Calculated properties

r2SCAN+rVV10 predicts that Cu2ZnGeTeSe3 (Cm) has a ΔEf of -0.35 eV/atom.

r2SCAN predicts that the (010) surface of HoPO4 (P21/c) has a surface formation energy of 0.72 J/m2.

the study of doping limits (r2SCAN, against HSE06's band edges) gives tetragonal Ba5 O2 Sb2 (P4/mmm, No. 123) a p-type doping limit relative to the valence band maximum of 0.29 eV.

r2SCAN+rVV10 predicts that tetragonal barium lanthanum telluride BaLa5Te8 (I-4, No. 82) (temperature: 300) has a four-phonon scattering rate of heat-carrying phonons normalized to their total rate at 300 K (Boltzmann equation, r2SCAN functional) of 8.0 % and a Λ50 at 300 K (phonon BTE, r2SCAN) of 10.4 nm.

r2SCAN+rVV10 predicts that sinoite (Si2ON2) has a bulk modulus K of 126 GPa.

G₀W₀@r2SCAN gives CsTmCdTe3 (Cmcm) (start: r²SCAN) (remark: 4f levels left out) a lowest direct QP gap from one-shot GW starting from r2SCAN of 2.93 eV and a difference between the direct and fundamental band gaps (G0W0 from r2SCAN) of 0.04 eV. In experiments on it, the band gap is 2.01 eV (orthorhombic).

r2SCAN gives an orthorhombic La-Co-Ga compound LaCo2Ga5(110) slab (Immm, No. 71) an E_vac − EF of 3.50 eV.

r2SCAN predicts that monoclinic C1 Fe2 La2 Si2 (C2/m, No. 12) has a net magnetization of 0.00 μ_B/atom.

HSE06 predicts that monoclinic Nb7 O32 Si8 V1 (Cm, No. 8) has a calculated bandgap of 0.96 eV.

r2SCAN+rVV10 gives 1T-TiS2 a calculated band gap of the free-standing monolayer of 0.30 eV.

r2SCAN predicts that trigonal lanthanum palladium silicide La2Pd12Si7 (P-3, No. 147) has a bulk modulus K of 155 GPa.

the study of doping limits (r2SCAN+rVV10, against HSE06's band edges) predicts that defect chalcopyrite HgGa2Se4 (I-4, No. 82) has a depth of the n-type pinning level below the bottom of the conduction band of 0.02 eV and a p-type doping limit relative to the valence band maximum of 0.53 eV.